{"compound": "La4Po5Th", "space_group": "I4/m, #87", "system": "(001) surface", "method": "DFT (r2SCAN)", "work function [eV]": 2.6}
{"compound": "As2CuLuZn", "space_group": "P2/m, #10", "system": "(001) surface", "method": "DFT (r2SCAN)", "work function [eV]": 4.0}
{"compound": "O2Zr3", "space_group": "Amm2, #38", "system": "(010) surface", "method": "DFT-PBEsol", "work function [eV]": 3.7}
{"compound": "Ca2InIr3", "space_group": "R-3m, #166", "system": "(01-15) surface", "method": "DFT (r2SCAN)", "work function [eV]": 3.7}
{"compound": "AsLu2Te", "space_group": "R-3m, #166", "system": "(10-14) surface", "method": "r²SCAN+rVV10", "work function [eV]": 3.1}
{"compound": "W2B (ditungsten boride)", "space_group": "I4/mcm, #140", "system": "(101) surface", "method": "DFT (r2SCAN)", "work function [eV]": 4.4}
{"compound": "Ge2Y", "space_group": "I41/amd, #141", "system": "(107) surface", "method": "DFT-PBEsol", "work function [eV]": 4.0}
{"compound": "Al2IrRe2", "space_group": "I4/mmm, #139", "system": "(001) surface", "method": "DFT-PBEsol", "work function [eV]": 4.4}
{"compound": "Cu3Au-type HfPt3", "system": "(211) surface", "method": "DFT (r2SCAN)", "work function [eV]": 4.8}
{"compound": "CoSb3Zr5", "space_group": "P63/mcm, #193", "system": "(11-20) surface, non-spin-polarized", "method": "DFT-PBEsol", "work function [eV]": 4.0}
{"compound": "Cu2Pt4SiB2S10", "space_group": "P2221", "system": "(120) surface", "method": "DFT (r2SCAN)", "work function [eV]": 5.8}
{"compound": "Ag2Na4O", "space_group": "I4/mmm, #139", "system": "(110) surface", "method": "DFT (r2SCAN)", "work function [eV]": 2.2}
{"compound": "B2C4W5", "space_group": "P63/mmc, #194", "system": "(10-10) surface", "method": "DFT (r2SCAN)", "work function [eV]": 5.0}
{"compound": "LiTiZn2", "space_group": "Fm-3m, #225", "system": "(211) surface", "method": "DFT-PBEsol", "work function [eV]": 3.8}
{"compound": "VMo2", "space_group": "P-3m1", "system": "(01-12) surface", "method": "DFT (r2SCAN)", "work function [eV]": 4.2}
{"compound": "B4WY", "space_group": "Cmmm, #65", "system": "(110) surface", "method": "r²SCAN+rVV10", "work function [eV]": 4.4}